Computed values

An F atom (bonded to C; F-C 1.32 Å; one of 2 alike) of intact adsorbed hexafluoroacetylacetone (enol) on hydroxylated monoclinic HfO2(001), with 7.6 bridging OH per nm² (coverage 0.95 per nm²) was studied in HSE06 ΔSCF on r2SCAN+rVV10 geometries (remark: not checked against measurements; at best metastable, as a reacted form is lower), where its core-level F 1s binding-energy shift (relative to F bonded to C in gaseous Hhfac, F-C 1.35 Å) equals -0.80 eV.

An F atom (in a molecule with no bond to the surface; bonded to Cl) of intact adsorbed ClF3 on hydroxylated α-Al2O3(0001) (15.3 bridging OH/nm²) (surface concentration Γ = 0.73 nm⁻²) was studied in HSE06 ΔSCF on r2SCAN+rVV10 geometries (remark: not checked against measurements; less sure, as electrons probably drifted into a level that the hole pulls down; a charge-transfer final state, so the main line may lie higher), where its F 1s core-electron binding energy shift (ΔCEBE) from F attached to Cl by a bond of 1.61 Å in gaseous ClF3 equals -5.13 eV.